Computed values

Calculations on a neutral Te atom on P's site in H-terminated GaP(001)-(2×2) (one hydrogen atom per dimer, 1.18 nm² surface cell) with rev-vdW-DF2//r2SCAN+rVV10 (remark: r2SCAN+rVV10 missed its lab check) yield an energy change on moving the solute from the ninth to the third atomic layer (negative if favourable) of -0.50 eV, a segregation energy from the ninth to the fifth atomic layer (negative if favorable) of -0.11 eV and a subsurface segregation energy from the ninth to the seventh atomic plane (negative if favourable) of -0.11 eV.